Calculated properties

According to HISS, HfC2 (P6/mmm) (using the HfB2 cell parameters) has a density of states N(E) averaged over approximately E_F ± 0.2 eV of 0.264 states/eV per atom and a mean Fermi speed of 9.971 10⁵ m/s.